[HSE] Fe4Ir4Mn4Al3Ga (space group P-43m) (remark: doubtful): E_form = -0.44 eV/atom
[SCAN] MnCdAl4O8 (space group F-43m): E_form = -2.89 eV/atom
[MACE-MPA-0 (machine-learned potential)] MgCd2Zn2Se5 (space group R3m): E_form = -0.78 eV/atom
[rVV10] HfTiSSe3 (space group Pm): E_form = -1.26 eV/atom
[DFT-LDA] CaNi4Sn6 (space group I-42m) (remark: doubtful: it includes the strain energy of another functional's geometry): E_form = -0.35 eV/atom
[GGA-PBEsol] Sc3Se2S2 (space group C2/m): E_form = -1.92 eV/atom
[WC] ZrPt4Hg3Au (space group Fmm2) (remark: doubtful: it includes the strain energy of another functional's geometry): E_form = -0.25 eV/atom
[PET-OMat-S (machine-learned potential)] YLu3As2SbBi (space group Pm): E_form = -1.16 eV/atom